crystal; symmetry; method; result
CdSe; R3m; r2SCAN+rVV10; "thermal pressure coefficient along the a axis at room temperature 0.44 MPa/K; temperature derivative of thermal pressure in the b direction at room temperature 0.44 MPa/K; thermal pressure slope ∂Pth/∂T along c at room temperature 0.41 MPa/K"
Ru3Ba2O10; C2/m; DFT-r2SCAN; "Ba RMS displacement per axis at 298 K 0.089 angstrom; Ru RMS displacement per axis at 298 K 0.063 angstrom; O RMS displacement per axis at 298 K 0.092 angstrom"